{"compound": "OH-covered monoclinic HfO₂(-111) (2.3 terminal OH nm⁻², 2.3 bridging OH nm⁻²)", "system": "gain peak (mostly the bend of OH bonded to two Hf and Mo; the lower in wavenumber of 2 such) in the infrared difference spectrum (after less before, reacting groups only, field normal to the surface, 20 cm-1 line width) of the step Mo(CO)6 → Mo(CO)5* + CO, simulation cell of 1.3 nm²", "method": "r²SCAN+rVV10", "remark": "such values missed their lab check in r2SCAN+rVV10; the product may have lower forms", "harmonic wavenumber [cm-1]": 1129}
{"compound": "a-SiO₂ with 4.1 surface OH sites per nm²", "system": "band of the Hf-N stretch of N bonded to two C and Hf (mixed with the rock of CH3 bonded to C; skeletal bend at N bonded to two C and Hf; the higher in wavenumber of 2 such; one mode per cell) at the reacting site before the step O-H* + O-Hf(NEtMe)3* → (O)2Hf(NEtMe)2* + HNEtMe (earlier: Hf(NEtMe)4 binds at O-H and loses NEtMe as HNEtMe), simulation cell of 1.5 nm²", "method": "GGA-PBEsol", "remark": "such values missed their lab check in r2SCAN+rVV10; one small patch, and a learned potential made the glass", "harmonic wavenumber [cm-1]": 570}
{"compound": "gaseous NiF3⁺", "system": "quintet, cation of: nickel trifluoride", "method": "ωB97X-D3(BJ)", "remark": "a ground state's spin is unsure", "harmonic wavenumber (mode 1 of 6 in ascending order) [cm-1]": 73, "harmonic wavenumber (mode 2 of 6 in ascending order) [cm-1]": 135, "harmonic wavenumber (mode 3 of 6 in ascending order) [cm-1]": 142, "harmonic wavenumber (mode 4 of 6 in ascending order) [cm-1]": 218, "harmonic wavenumber (mode 5 of 6 in ascending order) [cm-1]": 733, "harmonic wavenumber (mode 6 of 6 in ascending order) [cm-1]": 910}
{"compound": "Ge(100)-(2×1) surface made up of H–Ge–Ge–OH dimers with all OH groups on one side of the row", "system": "band of the skeletal bend at Ge bonded to three Ge and O (mixed with the Hf-O stretch of OH bonded to Ge and Hf; antisymmetric Hf-Cl stretch of Cl bonded to Hf; one mode per cell) at the reacting site after the step O-H* + HfCl4 → O-HfCl3* + HCl, simulation cell of 1.3 nm²", "method": "r²SCAN+rVV10", "remark": "the product may have lower forms", "harmonic wavenumber [cm-1]": 373, "harmonic wavenumber with D in place of H [cm-1]": 366}
{"compound": "β-Si3N4(0001) with 6.0 NH2 and 6.0 NH per nm²", "system": "band of the rock of NH2 bonded to Si (9 modes per cell), 1.5 nm² cell", "method": "GGA-PBEsol", "remark": "such values missed their lab check in r2SCAN+rVV10", "harmonic wavenumber (intensity-weighted mean) [cm-1]": 882}
{"compound": "bare silicon (001) surface with a 2×1 reconstruction", "system": "band of the rock of AsH2 bonded to Si (one mode per cell) at the reacting site after the step AsH3(g) → AsH2* + H* (at the two atoms of one dimer (bare Si and bare Ge)), simulation cell of 2.4 nm²", "method": "GGA-PBEsol", "remark": "the product may have lower forms", "harmonic wavenumber [cm-1]": 605}
{"compound": "β-gallium(III) oxide", "space_group": "C2/m", "system": "defect pair of a carbon atom occupying an oxygen lattice site and a tin atom occupying a gallium lattice site (C_{O}–Sn_{Ga}), charge -1, at a 4-fold site of O and a 6-fold site of Ga, C1 symmetry, local vibrational mode: the only one, mainly a stretch of Ga-C", "method": "RPBE at r²SCAN's lattice", "remark": "its lab check passed, but had no case like this", "harmonic wavenumber [cm-1]": 917}
{"compound": "(0001)-oriented α-Al₂O₃ with a hydroxylated surface (15.3 bridging OH sites/nm²)", "system": "band of the Mo-F stretch of F bonded to Mo (mixed with the bend of OH bonded to two Al; the lower in wavenumber of 2 such; one mode per cell) at the reacting site before the step O-H* + O-MoF5* → (O)2MoF4* + HF (earlier: MoF6 binds at O-H and loses F as HF), simulation cell of 1.4 nm²", "method": "r²SCAN+rVV10", "remark": "such values missed their lab check in r2SCAN+rVV10; less sure, as it couples to atoms that were held", "harmonic wavenumber [cm-1]": 577}